Compound  Symmetry  Case  Functional  Remark  Result
Y,P co-doped antipolar orthorhombic Pbca HfO2 with 3.12% Y and 3.12% P on the cation sites  -  cell and ions relaxed to zero stress, single Hf30YPO64 SQS cell  LDA  not checked against measurements  relative energy (polar Pca2_1 phase = 0) -1.8 meV per formula unit
fluorinated β-Ga2O3 (010) surface in reconstructed form, terminal and bridging F present, with 2.2 O per nm² replaced by 2 F each  -  cell area 1.37 nm²  RPBE//r2SCAN+rVV10  a rebuilt layer, which a real surface needn't reach  vacuum potential energy step change from the unmodified surface, relative to the deep-slab potential -0.16 eV
atomic Cl on Si-terminated NiSi2(111) with 8.7 Cl per nm² preadsorbed  -  A = 1.15 nm²  r2SCAN+rVV10//rev-vdW-DF2  the same calculation in rev-vdW-DF2 missed its lab check on clean surfaces; the surface itself rearranges; the layer rearranges into a higher form than its reference, and a lower one may exist  adsorbate binding energy (negative = attractive) -2.25 eV; adsorption energy difference from the bare surface (positive if weaker) 1.42 eV
clean GaSb(110)  -  reaction Ga(CH3)3(g) → Ga(CH3)2* + CH3* (dissociative adsorption; Ga(CH3)2 goes to the Sb atom and CH3 to the Ga atom) at two bonded surface atoms (bare Ga and bare Sb), 1.58 nm² cell  HSE06-D3(BJ)//r2SCAN+rVV10  not checked against measurements  ΔE_ads before reaction (negative if bound) -1.06 eV; reaction energy from separated reactants to product -1.50 eV
breaking of the Sn-O bond in a cluster model of SnO2, Sn(OH)3-OSn(OH)3, on reaction with F⁻ in the aqueous phase  -  explicit solvation by 6 further H2O, 1 mol dm⁻³ etchant, mechanism in which the metal first coordinates the new ligand  ωB97M-V/C-PCM//B3LYP-D4  this method missed its lab check; includes the metal's uptake of water; the metal may hold too few waters; forms with a further bridge, which can be much lower, were left out  Gibbs energy of activation Δ‡G for TS1 measured from the isolated reactants (formation of the Sn-F bond, 25 °C) -101.9 kJ mol⁻¹; ΔG of the intermediate vs. separated reactants (bond intact, new ligand other than H2O on the metal, 25 °C) -166.3 kJ mol⁻¹; Gibbs free energy of the product complex relative to the separated reactants at 25 °C -150.2 kJ mol⁻¹
non-crystalline In-Ga oxide of metal composition In:Ga = 1:2  -  Ga atom (bonded to 4 O at 1.82 to 1.93 Å), quenched structure 6, no defects  r2SCAN  such values missed their lab check; a learned potential made the glass  nuclear quadrupole coupling constant C_Q of ⁷¹Ga 24.4 MHz; EFG tensor asymmetry 0.66
silver  Fm-3m  under (110)[001] shear, all other stress components relaxed  r2SCAN  -  shear modulus G at small strain 42 GPa
F-adsorbed Ir(100) (θ = 13.6 F/nm², initially adsorbate-free surface)  -  removal of one surface atom as IrF4(g), cell area 1.18 nm²  rev-vdW-DF2//r2SCAN+rVV10  not checked against measurements; an upper bound  removal energy of the most easily removed site found, with surface species providing any ligands 3.42 eV